r²SCAN gives the (210) surface plane of ordered LiIn0.5Al0.5 [F-43m] a γ_surf of 0.82 J m⁻².